Computed values

a co-substituted Mg/Hf pair on two Al sites at the 180° ferroelectric domain wall parallel to (10-10) in wurtzite AlN (zigzag polarity-inversion boundary IDB*, defect charge 0, crystal coordinates (0.333, 0.667, 0) and (-0.333, 0.333, -0.5) on the nonpolar parent's axes, one defect per 93 Å² of interface) was studied in r2SCAN+rVV10, where its shortest Hf bond length in the preferred domain equals 2.01 angstrom and its Bader charge of Hf in its preferred domain equals 2.33 e.